Simulation summary

crystal	case	theory	remark	log10 of the uptake selectivity for Cu(111) over SiO₂ (ratio of rates) at 150 °C	log10 of the uptake selectivity for Cu(111) over SiO₂ (ratio of rates) at 250 °C	log10 of the uptake selectivity for Cu(111) over SiO₂ (ratio of rates) at 350 °C
Cu(111) (clean) vs. a-SiO₂ (4.1 OH nm⁻²)	initial uptake of tetrakis(ethylmethylamido)hafnium after the inhibitor acetylacetone (enol) (100 Pa; a layer with a one-molecule gap in each cell wherever it stays), precursor at 10 Pa	transition-state theory on optB88-vdW//r2SCAN+rVV10 (no better than guessing on published processes)	r2SCAN+rVV10 missed its lab check on sticking probabilities; first steps on ideal surfaces, not a film's selectivity; one patch of a glass that a learned potential made; the slab has a lower form; this approach missed its lab check on selectivity; uptake on Cu(111) is rough; uptake on SiO2 may be too high	0.0	0.0	-0.3